Compound	Space group	Case	Theory	Computed smallest direct gap [eV]
GeS2	Fdd2	(010) surface, 9.4 Å film	DFT-r2SCAN	2.019
CdBa2B2O6	C2/m, no. 12	(100) facet, 4.2 Å film	DFT-PBEsol	2.196